Calculated properties

compound  space group  case  theory  E(ε) − E(0) [meV atom⁻¹]  longitudinal stress in uniaxial tension (+) or compression (−) [GPa]
Sb2 Se2 Te1  R-3m  uniaxial [11-20] strain of -2%  LDA  2.285  -1.351